With r²SCAN+rVV10, we obtain for the reaction S-S + HF → S-F + H-S of one molecule with one S-S bond in glassy GeS₂ (at one 2.05 Å bond picked as typical, with the attacked S bonded to 1 S and 1 Ge, and the leaving S to 2 S at an angle of 107° to the bond, in the product) (remark: a learned potential made the glass) a Bader charge on S at the site of attack of 0.29 e, an AIM charge on the departing sulfur atom of 0.01 e, an atoms-in-molecules (AIM) net charge of the molecule's fluorine of -0.66 e and a Bader effective charge of the H atom that undergoes transfer of 0.02 e.